First-principles data

Calculations on Bi3O4Se2Y (space group No. 38) with DFT (PBEsol) (remark: doubtful) yield an electron effective mass of 0.58 m0.
With rVV10, we obtain for SrCaSCl2 (space group P2/m) an electron effective mass of 0.70 m0.
With DFT (r2SCAN), we obtain for ordered Cu2Zn0.5Cd0.5SnS4 (space group No. 5) an electron effective mass of 0.10 m0.
With DFT (PBEsol), we obtain for Br3NY2 (space group No. 12) an electron effective mass of 1.38 m0.
With hybrid DFT (HSE06), we obtain for Zn2AlGa3Se8 (space group R-3m) an electron effective mass of 0.21 m0.
With SCAN+rVV10, we obtain for Pb8Mg2Te5SSe4 (space group Amm2) an electron effective mass of 0.40 m0.
Calculations on AuBr5K2 (space group No. 107) with DFT (PBEsol) (remark: doubtful) yield an electron effective mass of 0.42 m0.
With DFT (PBEsol), we obtain for ClF2GeK (space group No. 11) (remark: doubtful) an electron effective mass of 2.68 m0.
With DFT (PBEsol), we obtain for CaI6KSb (space group No. 149) an electron effective mass of 0.94 m0.
With DFT-LDA, we obtain for CsAgSnCl6 (space group P312) an electron effective mass of 1.12 m0.
With rev-vdW-DF2, we obtain for a sheet of LiO2Cl (space group P42/ncm) (3 layers) an electron effective mass of 0.90 m0.
Calculations on Ta2RuNiSn2 (space group I-42d) with DFT (PBEsol) yield an electron effective mass of 0.64 m0.
Calculations on AlAs3Ga2In3Sb3 (space group No. 157) with hybrid DFT (HSE06) yield an electron effective mass of 0.05 m0.
With r2SCAN+D4+SOC, we obtain for a sheet of InTe (space group No. 166) (2-layer) (remark: doubtful) an electron effective mass of 0.32 m0.
Calculations on a sheet of ordered In0.5Al0.5S0.75Se0.25 with PBEsol+D3 yield an electron effective mass of 0.71 m0.
Calculations on S2Se2SiSn2 (space group No. 8) with mBJ (remark: doubtful: the cells may differ in a second way, such as a distortion that only some of them made, so their differences needn't come from the stated change) yield an electron effective mass of 0.63 m0.
Calculations on thortveitite-type Cd2O7V2 with hybrid DFT (HSE06) yield an electron effective mass of 1.38 m0.
With DFT (r2SCAN), we obtain for RbSe2Ti (space group No. 15) (remark: doubtful) an electron effective mass of 1.88 m0.
Calculations on Br6GeMn2 (space group No. 12) with HISS (remark: doubtful: differences from other cells or methods may come from unequal k-meshes, smearings or other settings) yield an electron effective mass of 0.59 m0.
With hybrid DFT (HSE06), we obtain for CaNb2O6 (space group No. 12) an electron effective mass of 1.16 m0.
With DFT (PBEsol), we obtain for BaMgBiF (space group P4/nmm) an electron effective mass of 0.33 m0.
With DFT (PBEsol), we obtain for BiCa4ITe2 (space group No. 139) (remark: doubtful) an electron effective mass of 0.32 m0.
With r2SCAN+D3(BJ), we obtain for Li2Y2IBr7 (space group Cm) (remark: doubtful) an electron effective mass of 0.98 m0.
With TASK, we obtain for CaNaP (space group No. 216) an electron effective mass of 0.68 m0.